Computed values

DFT-r2SCAN run on Si: the Si(001) surface with 1 C, 3 O and 2 H added, structure ecd5b0 finished: E_rel (start = 0) = -5.92 eV
PBEsol run on HfO2: monoclinic HfO2 with 2 Ta added, and 2 Hf and 1 O removed, in charge state +2, structure 68bcdd finished: E_rel (start = 0) = -0.02 eV